Calculated properties

r²SCAN+rVV10 gives the reaction CH3* + H* → CH4(g) (recombinative desorption) at an adatom and the nearest rest atom (Ge-CH3 and Ge-H) on otherwise clean Ge(111)-2x2 adatom structure (1.66 nm² cell) (remark: this method missed its lab check on barriers) an activation energy of 2.30 eV and an activation energy of the reverse reaction starting from the adsorbed products of 2.12 eV.

HSE06 + one-dimensional multiphonon theory gives Ir_{Zn} in ZnO (net spin 1 μB at charge +2 and 2 μB at charge +1) (remark: such values missed their lab check badly, and real capture can be far faster) a direct NMP electron capture cross section, 300 K, charge state +2 of 1.3e-13 cm², a direct NMP electron capture cross section, 150 K, charge state +2 of 3.2e-13 cm², a direct NMP electron capture cross section, 450 K, charge state +2 of 7.7e-14 cm², a direct multiphonon rate coefficient for electron capture at room temperature into the defect with initial charge q = +2 of 3.2e-06 cm³/s and a thermal activation energy of σn near 300 K, electron capture at q = +2 of -0.03 eV.

DFT-PBEsol predicts that an individual Ag adatom on Pt(111) at +1.5% (tensile) in-plane biaxial strain has a d(ad–Pt), shortest, most stable site of 2.68 Å, a vertical adatom height in the most favourable adsorption site, referenced to the clean surface's outermost atom of 2.08 Å, a Bader charge q in the most favorable site of 0.27 e, a magnitude of the adatom's Hirshfeld magnetic moment (spin only) at the lowest-energy site of 0.00 Bohr magnetons and an E_hcp − E_fcc of 0.055 eV.

HISS predicts that near-interfacial V_O defect containing 2 added H atoms, a-HfO₂ on a-InGaZnO₄ (2.0 Å into the amorphous InGaZnO4 from interface 2) (remark: one site in one model; the glass itself may hold the carrier; the passivant doesn't stay bonded at the defect; the same calculation in HSE06 missed its lab check) has a (+4/+2) charge transition level above the VBM of amorphous InGaZnO₄ of 3.41 eV.